diamond cubic Si (Fd-3m), Se on Si's site next to a vacancy of Si, charge +1, spin 1/2, about Cs symmetry, nucleus: Si with 4 Si at 2.34 to 2.38 Å, 5.92 Å from the atom with the most spin, mean of 2 alike | PBEsol on HSE06 geometries | spin-up minus spin-down electron count in the atom's Voronoi cell: 0.024 electrons